Simulation summary

compound	system	method	remark	result
a bilayer of α-In2Se3 (fourfold side down) on α-In2Se3 (fourfold side up) in AcBbA BcCaB stacking	under a vertical pressure of 4 GPa, sites lettered from the bottom, anions in capitals	optB86b-vdW	not checked against measurements; a layer's own planes slip at some shifts, so it may keep its form only by symmetry	potential step ΔV (upper minus lower vacuum) -18.1 mV; interlayer shear mode (SM) frequency for rigid layers 21.9 1/cm; interlayer breathing mode frequency in the rigid-layer approximation 37.8 1/cm; change in average atomic-site electrostatic potential from the bottom layer to the top layer -16.0 mV
0°-aligned heterobilayer with a MoS<sub>2</sub> bottom layer, a WS<sub>2</sub> top layer and the stacking sequence AbA CaC	stacking order: bottom → top, anions: uppercase, in-plane lattices: strained to match	rev-vdW-DF2	not checked against measurements	potential step ΔV (upper minus lower vacuum) 97.6 mV; interlayer shear mode (SM) frequency for rigid layers 20.3 1/cm; interlayer breathing mode frequency in the rigid-layer approximation 33.6 1/cm
bilayer PtSe<sub>2</sub> stacked AbC AcB with one layer rotated in plane by 180°	compressive normal stress of 4 GPa across the layers, letters run bottom to top, capital letters denote anions	optB86b-vdW	not checked against measurements	potential step ΔV (upper minus lower vacuum) 121.6 mV; interlayer shear mode (SM) frequency for rigid layers 26.3 1/cm; interlayer breathing mode frequency in the rigid-layer approximation 45.6 1/cm; change in average atomic-site electrostatic potential from the bottom layer to the top layer 104.5 mV
a bilayer of WSSe (Se-W-S from the bottom) on MoSSe (S-Mo-Se from the bottom) midway between AbA BaB and AbA CbC stacking	sites lettered from the bottom, anions in capitals, strained to a common lattice	HSE06-D3(BJ) on r2SCAN+rVV10 geometries	not checked against measurements	potential step ΔV (upper minus lower vacuum) 56.8 mV